r²SCAN+U predicts that CuSe$_{3}$O$_{9}$ (space group Cc) has an average partial charge on copper by Bader partitioning of 1.36 e, an average partial charge on selenium by Bader partitioning of 2.63 e and an average partial charge on oxygen by Bader partitioning of -1.03 e.
DFT-r2SCAN predicts that Ni$_{2}$Mg$_{3}$Sc$_{2}$ (space group Cmmm) has an average partial charge on scandium by Bader partitioning of 1.45 e, an average partial charge on magnesium by Bader partitioning of 0.24 e and an average partial charge on nickel by Bader partitioning of -1.80 e.
DFT-r2SCAN predicts that Nb2C (space group Pnma) has an average partial charge on niobium by Bader partitioning of 0.96 e and an average partial charge on carbon by Bader partitioning of -1.92 e.
DFT-r2SCAN gives Sc2CSe (space group R-3m) an average partial charge on scandium by Bader partitioning of 1.75 e, an average partial charge on carbon by Bader partitioning of -2.18 e and an average partial charge on selenium by Bader partitioning of -1.32 e.
DFT-r2SCAN predicts that ZrCo6Ga6 (space group Immm) has an average partial charge on zirconium by Bader partitioning of 1.58 e, an average partial charge on cobalt by Bader partitioning of -0.22 e and an average partial charge on gallium by Bader partitioning of -0.04 e.
r²SCAN+rVV10 gives HgCaCsCl$_{5}$ (space group C2/c) an average partial charge on cesium by Bader partitioning of 0.88 e, an average partial charge on calcium by Bader partitioning of 1.60 e, an average partial charge on mercury by Bader partitioning of 0.91 e and an average partial charge on chlorine by Bader partitioning of -0.68 e.
DFT-r2SCAN gives In$_{2}$NbTi$_{3}$ (space group Cmmm) an average partial charge on titanium by Bader partitioning of 0.91 e, an average partial charge on niobium by Bader partitioning of -0.75 e and an average partial charge on indium by Bader partitioning of -0.99 e.
DFT-r2SCAN predicts that Be$_{2}$Na$_{4}$K$_{2}$O$_{5}$ (space group P4$_{2}$/mnm) has an average partial charge on potassium by Bader partitioning of 0.79 e, an average partial charge on sodium by Bader partitioning of 0.85 e, an average partial charge on beryllium by Bader partitioning of 1.73 e and an average partial charge on oxygen by Bader partitioning of -1.68 e.
DFT-r2SCAN predicts that Ga$_{5}$Pd$_{2}$Ba (space group Immm) has an average partial charge on barium by Bader partitioning of 1.24 e, an average partial charge on palladium by Bader partitioning of -0.96 e and an average partial charge on gallium by Bader partitioning of 0.13 e.
DFT-r2SCAN gives PbUSiO$_{6}$·H$_{2}$O (space group P2$_{1}$/c) an average partial charge on lead by Bader partitioning of 1.51 e, an average partial charge on uranium by Bader partitioning of 3.08 e, an average partial charge on hydrogen by Bader partitioning of 0.62 e, an average partial charge on silicon by Bader partitioning of 3.31 e and an average partial charge on oxygen by Bader partitioning of -1.31 e.
DFT-r2SCAN predicts that IrZrSi (space group Pnma) has an average partial charge on zirconium by Bader partitioning of 1.68 e, an average partial charge on iridium by Bader partitioning of -1.79 e and an average partial charge on silicon by Bader partitioning of 0.12 e.
DFT-r2SCAN predicts that Al$_{3}$GaRu$_{4}$ (space group Pmmm) has an average partial charge on ruthenium by Bader partitioning of -1.67 e, an average partial charge on gallium by Bader partitioning of 0.48 e and an average partial charge on aluminum by Bader partitioning of 2.07 e.
DFT-r2SCAN gives NiZrB$_{4}$ (space group Cmmm) an average partial charge on zirconium by Bader partitioning of 1.86 e, an average partial charge on nickel by Bader partitioning of 0.23 e and an average partial charge on boron by Bader partitioning of -0.52 e.
DFT-r2SCAN gives ZnPd$_{2}$Mg$_{8}$ (space group C2/m) an average partial charge on magnesium by Bader partitioning of 1.40 e, an average partial charge on palladium by Bader partitioning of -4.07 e and an average partial charge on zinc by Bader partitioning of -3.08 e.
DFT-r2SCAN gives Mn4Al11 (space group P-1) an average partial charge on manganese by Bader partitioning of -2.27 e and an average partial charge on aluminum by Bader partitioning of 0.83 e.
DFT-r2SCAN gives PdTiBaAs$_{2}$ (space group I$\bar{4}$m2) an average partial charge on barium by Bader partitioning of 1.36 e, an average partial charge on titanium by Bader partitioning of 1.48 e, an average partial charge on palladium by Bader partitioning of -0.53 e and an average partial charge on arsenic by Bader partitioning of -1.15 e.